crystal	symmetry	theory	remark	mixing enthalpy with respect to Pbca PdSe₂ and Pbca PtSe₂ [meV atom⁻¹]
PdPt3Se8	R-3	LDA	doubtful: it includes the strain energy of another functional's geometry	-2.879